CaMn(SO4)2 in P-3m1 was studied in r2SCAN+U, where its electron effective mass mn* (density of states) equals 1.8 mₑ, its conduction band effective density of states Nc at 300 K equals 6.3e+19 cm⁻³, its spacing of the two lowest conduction bands in the spin channel of the CBM equals 0.38 eV, its mh* equals 6.1 mₑ, its m*_DOS,h equals 8.8 mₑ and its effective density of states at the valence band edge at 300 K equals 6.6e+20 cm⁻³.
Within DFT-r2SCAN, Al₂CO in P-4m2, no. 115 is found to have an electron effective mass mn* (density of states) of 0.34 mₑ, a conduction band effective density of states Nc at 300 K of 5e+18 cm⁻³, an energy difference between the first and second conduction bands of 2.64 eV, a mh* of 0.76 mₑ, a m*_DOS,h of 2.4 mₑ and an effective density of states at the valence band edge at 300 K of 9.1e+19 cm⁻³.
PuInNa₂Br₈ in P2/m, no. 10 was studied in r2SCAN+rVV10, where its electron effective mass mn* (density of states) equals 13 mₑ, its conduction band effective density of states Nc at 300 K equals 1.2e+21 cm⁻³, its spacing of the two lowest conduction bands in the spin channel of the CBM equals 0.19 eV, its m*_DOS,h equals 20 mₑ, its effective density of states at the valence band edge at 300 K equals 2.2e+21 cm⁻³ and its valence-band separation Ev1 − Ev2 within the VBM spin channel equals 0.09 eV.
Ho₃Li₄SbSe₈ in R-3m, no. 166 was studied in DFT-r2SCAN, where its electron effective mass mn* (density of states) equals 1.2 mₑ, its conduction band effective density of states Nc at 300 K equals 3.2e+19 cm⁻³, its energy difference between the first and second conduction bands equals 0.00 eV, its mh* equals 0.59 mₑ, its m*_DOS,h equals 1.9 mₑ and its effective density of states at the valence band edge at 300 K equals 6.4e+19 cm⁻³.